Simulation summary

Calculations on one Cu atom on free-standing pristine monolayer 1T-TiS2 (at the transition state for passing through) with r2SCAN+rVV10 yield a distance of the atom from the monolayer mid-plane of 0.00 Å, a Bader partial charge of copper of 0.34 e, a Cu magnetic moment (Hirshfeld) of 0.01 μ_B, a M_tot of 1 μ_B, a closest Cu–S distance of 2.17 Å and a closest Cu–Ti distance of 2.40 Å. Calculations on Ta (Im-3m) (in shear on (110) along [001], other stresses relaxed) with DFT (r2SCAN) yield an elastic strain energy per atom at a shear strain of 1.4% of 0.8 meV atom⁻¹, an elastic strain energy per atom at a shear strain of 3.5% of 5.0 meV atom⁻¹, an elastic strain energy per atom at a shear strain of 7% of 19.8 meV atom⁻¹, an elastic strain energy per atom at a shear strain of 10.5% of 40.9 meV atom⁻¹ and an elastic strain energy per atom at a shear strain of 14% of 69.5 meV atom⁻¹. Calculations on the etch step (*NH)2(*O)SiF + H2O(g) → (*NH)2SiF(OH) + *OH (H2O breaking the Si-O back bond; NH in place of two of the site's O neighbours) on low-cristobalite SiO2(101) carrying 4.9 single silanol (≡Si–OH) sites per nm² (1.63 nm² cell) with rev-vdW-DF2//r2SCAN+rVV10 (remark: r2SCAN+rVV10 missed its lab check on barriers) yield an activation energy E_a with respect to the adsorbed reactant state of 1.84 eV, a barrier height relative to the separated reactants of 1.18 eV and an energy barrier for the reverse reaction of 1.00 eV. With rev-vdW-DF2, we obtain for a 6-atom W cluster on monolayer WS2 (unreacted with the surface) (remark: the same calculation in r2SCAN+rVV10 missed its lab check) an energy of the heaped or upright form less the flat-lying form of -2.98 eV. With DFT (r2SCAN), we obtain for Zr6PtSb2 (P-62m) (r2SCAN structure) a Sharvin conductance per unit area through the (0001) plane of 0.719 ×10¹⁵ S/m², a Sharvin conductance per unit area through the (10-10) plane of 0.207 ×10¹⁵ S/m², a Sharvin conductance per unit area through the (11-20) plane of 0.207 ×10¹⁵ S/m² and a Sharvin conductance per unit area through the (10-11) plane of 0.639 ×10¹⁵ S/m². Calculations on one impact of a neutral 25 eV He atom on bare W(100) slab (incident along the normal, on a line that passes 0.77 Å from W at the top and 1.23 Å from W 1.5 Å below the top, slab at 0 K) with r2SCAN molecular dynamics (remark: one trajectory, not a mean) yield a maximum helium penetration past the outermost surface atom (negative if short of it) of -0.10 Å, a projectile–W distance of closest approach of 1.01 Å and an energy of the most energetic W recoil in the target of 1.67 eV. With r2SCAN-D4//ωB97X-D3(BJ), we obtain for the gas-phase dissociative electron attachment e⁻ + Rh(O)H → RhO + H⁻ (remark: not checked against measurements) a 0 K thermochemical threshold energy of 2.02 eV. Calculations on gaseous TiCl3(OSiMe3)⁺ (doublet, cation of: trichloro(trimethylsiloxo)titanium) with ωB97X-D3(BJ) yield a largest ∠Cl–Ti–O of 111 degrees. With B2GP-PLYP-D3(BJ)//ωB97X-D3(BJ), we obtain for the gas-phase dissociative ionization e⁻ + MoF5Cl → MoF5 + Cl⁺ + 2 e⁻ (remark: not checked against measurements) a 0 K thermochemical threshold energy of 15.05 eV. With rev-vdW-DF2 on r2SCAN+rVV10 geometries, we obtain for single Hf atom on freestanding 1H-MoS2 monolayer with two adjacent S column vacancies (four S atoms missing) (remark: not checked against measurements; a trap on the path costs more to leave; leaving the opening costs more) a penetration barrier through the sheet from the landing site of 2.43 eV. With DFT (r2SCAN), we obtain for a Si vacancy near the heterointerface of Si0.5Ge0.5 coherently grown on Si(001) (2.0 Å into the Si from interface 1, at a site bonded to 4 Si, Fermi level at the VBM of Si0.5Ge0.5, against Si) (remark: one site in one model; a nearby site is lower; a lower state of another sort isn't counted; not checked against measurements) an E^f (q = +2) of 4.76 eV, an E^f (q = +1) of 4.30 eV, an E^f (q = 0) of 3.96 eV and an E^f (q = -1) of 4.01 eV. With DFT-PBEsol, we obtain for the clean m-HfO2(-111) surface with an adsorbed Co_5 cluster (lowest form found, unreacted with the surface) (remark: the same calculation in r2SCAN+rVV10 missed its lab check) an excess energy per atom relative to the bulk metal of 1.96 eV, an energy released per atom on forming the adsorbed cluster from free gas-phase atoms (positive if exothermic) of 3.86 eV and a splitting energy into 3-atom + 2-atom adsorbed clusters of 2.42 eV. With rev-vdW-DF2, we obtain for SiCl(ads) + H(ads) → HCl(ads) + Si(ads) on Ni/Si-terminated NiSi(111) (remark: this method missed its lab check) a reaction barrier referenced to the separately adsorbed reactants of 1.69 eV. With r2SCAN + T-matrix and Boltzmann transport, we obtain for the hydrogen interstitial in diamond-cubic germanium (Fd-3m) (charge -1, no free-carrier scattering, 1e20 defects/cm³) (remark: this method missed its lab check on dopants that give free carriers) a κ_L (300 K, boundary MFP 20 nm) of 7.35 W/(m K), a κ_L (300 K, boundary MFP 100 nm) of 14.7 W/(m K) and a κ_L (300 K, boundary MFP 1000 nm) of 25.4 W/(m K). Calculations on the electron-induced heterolytic cleavage GeH2FCl → GeHFCl⁺ + H⁻ in the gas phase with r2SCAN-D4//ωB97X-D3(BJ) (remark: not checked against measurements) yield a 0 K thermochemical threshold energy of 11.27 eV. Calculations on a pair of neutral Xe and Os atoms in vacuum (lowest electronic state found, the interaction energy over the bare nuclei's repulsion) with scalar-relativistic r2SCAN (remark: not checked against measurements; lacks spin-orbit coupling, which matters here) yield a ratio of the interatomic potential to the unscreened nuclear Coulomb repulsion at 3.25 Å of -2.99e-06.